DFT results

Formula, Case, Theory, Remark, Energy of the molecular precursor state relative to the gas-phase molecule plus the empty glass [eV]
amorphous hydrogenated silicon carbonitride (a-SiCN:H) containing 39 at.% hydrogen (Si36N22C28H54 model), "reaction Si-CH3 + HBr → Si-Br + CH4 of one molecule with one Si-CH3 bond, one representative site, d(Si–C) = 1.86 Å, attacked Si bound to 2 N + 2 C, leaving C to 3 H + 1 Si, ∠Si–C–X = 110°, 111°, 112°", r2SCAN+rVV10, not checked against measurements; the glass is a bond-switching model, -0.27